Bi2La (No. 62) / SG4 (remark: doubtful: it includes the strain energy of another functional's geometry) / ΔE relative to Cmcm: 14.38 meV atom⁻¹
oxygen (No. 63), initial structure: P-1 / RPA@r2SCAN (remark: doubtful: it includes the strain energy of another functional's geometry) / ΔE relative to Cmcm: -0.12 meV atom⁻¹